Simulation summary

Task: estimate the DFT (r2SCAN) result for an In atom (bonded to 5 O; 3.67 Å from the defect) at an O vacancy holding one H (charge -1; as H on metal; the missing O was bonded to 3 In and 1 Zn; nearest metals Zn at 1.8 Å, In at 1.9 Å, Zn at 2.0 Å, In at 2.8 Å and In at 3.7 Å) in amorphous indium zinc oxide with an atomic In:Zn ratio of 1:3 (remark: such values missed their lab check, which had only other elements; a learned potential made the glass; it may ionize in a larger cell; metals trap two of the electrons, and in HSE06 such forms are almost never as stable as charge +1; includes a lasting rearrangement of the glass).
Answer: ¹¹⁵In nuclear quadrupole coupling constant (C_Q) 194 MHz and asymmetry parameter η of the electric field gradient tensor 0.41

Task: estimate the HISS + one-dimensional multiphonon theory with HSE06 coupling result for a Rh(Hf) center in ordered Hf0.5Zr0.5O2 (space group Pc) (M_tot = 0 μ_B at q = -1, M_tot = 1 μ_B at q = -2) (remark: from an extrapolated curve; depends on where the coupling is taken; such values missed their lab check badly, and real capture can be far faster).
Answer: direct multiphonon electron capture cross-section at 300 K, charge state -1 9.4e-18 cm²

Task: estimate the RPBE//rev-vdW-DF2 result for the reaction AlH(CH3)2* → Al(CH3)2* + H* on Al-terminated RuAl(100) precovered with 1.9 chd per nm² (1.61 nm² cell, chd: 1,3-cyclohexadiene) (remark: the program warned about an electronic state; the clean surface's cell may differ in width).
Answer: difference in gas-referenced transition-state energy between the covered and clean surfaces (covered − clean) 0.18 eV

Task: estimate the ωB97M-V/C-PCM//B3LYP-D4 with no outer waters result for the aqueous equilibrium [Y(H2O)8]³⁺ + C10H12N2O8⁴⁻ ⇌ [Y(C10H12N2O8)(H2O)2]⁻ + 6 H2O (ligand, in any protonation state: ethylenediaminetetraacetate) (remark: the same calculation in ωB97M-V/SMD missed its lab check).
Answer: log10 of the stability constant at 25 °C 68.6

Task: estimate the r²SCAN+rVV10 result for one Ne atom in amorphous phase of GeS2 (at one cell's bottleneck, in a ring of 9 Ge and 9 S atoms, centred 2.63 Å from the nearest atom of the undisturbed glass, closest contact Ne to S 2.94 Å, at the transition state) (remark: a learned potential made the glass).
Answer: highest harmonic normal-mode frequency of the gas species with the glass network fixed 140 cm-1 and 2nd largest harmonic wavenumber of the guest species with the host immobilized 110 cm-1

Task: estimate the PBEsol (partly with r²SCAN force constants) + T-matrix and Boltzmann transport result for an Au(Ga) center in hexagonal GaN (q = -2, defect density 1×10²⁰ cm⁻³, without phonon-carrier scattering, orientational average) (remark: the same calculation in r2SCAN missed its lab check on dopants that give free carriers; the defect's scattering is probably a little low; from a small supercell, whose images affect the defect strongly; rough, as an atom is too loosely held to be harmonic).
Answer: κ_lat(200 K) 81.7 W m⁻¹ K⁻¹, κ_lat(400 K) 56.5 W m⁻¹ K⁻¹ and κ_lat(600 K) 44.3 W m⁻¹ K⁻¹

Task: estimate the ωB97M-V//ωB97X-D3(BJ) result for the reactant complex of the gas-phase protolysis AlH(CH3)2 + CH3CH2OH → Al(CH3CH2O)(CH3)2 + H2 (singlet) (remark: not checked against measurements).
Answer: enthalpy minus the summed enthalpies of the isolated reactants, all at 298 K -86.6 kJ/mol

Task: estimate the r²SCAN+rVV10//rev-vdW-DF2 result for O2* → 2 O* on acac-precovered Ir(111) (3.1 acac/nm²) (1.61 nm² cell, acac: acetylacetonate) (remark: the same calculation in rev-vdW-DF2 missed its lab check on clean surfaces' barriers; the layer has a lower arrangement that the search missed; counts from the reactant's rearranged layer; the search may have missed a lower arrangement of the layer; the clean surface's cell may differ in width).
Answer: difference in gas-referenced transition-state energy between the covered and clean surfaces (covered − clean) -0.03 eV